Crystal & Symmetry & Functional & Calculated E_gap [eV] \\
\hline
cubic Ba₂AgAs & Fm-3m & HSE03 & 0.41 \\